{"compound": "Al in place of Ga with additional H near the interface of amorphous SiO2 atop amorphous InGaZnO4 in model 2", "system": "at a depth of 2.3 Å in amorphous InGaZnO4 from interface 1", "method": "r²SCAN", "remark": "one site in one model; not checked against measurements", "binding energy of H relative to interstitial H at 5.0 Å into the amorphous InGaZnO4, positive for bound, E_F at the a-InGaZnO4 VBM [eV]": 0.25, "binding energy (positive if bound) relative to interstitial H 5.0 Å into the amorphous InGaZnO4, Fermi level at mid-gap of amorphous InGaZnO4 [eV]": 0.25, "energy to release H to an interstitial site 5.0 Å into amorphous InGaZnO4, Fermi level at the CBM of amorphous InGaZnO4 [eV]": 0.25}